DFT results

half-monolayer (2×1) phase of O in triply coordinated sites on Mo(110), Si atom (bonded to O and 3 C) of intact adsorbed SiMe3(OMe), coverage 0.89 per nm² / r2SCAN on r2SCAN+rVV10 geometries (remark: at best metastable, as a reacted form is lower; the hole is probably overscreened in this small cell) / Bader charge of Si (with the core hole, counting its charge) 2.14 e / adsorbate's gain of Bader electrons with the core hole (which overstates the charge transfer) 0.30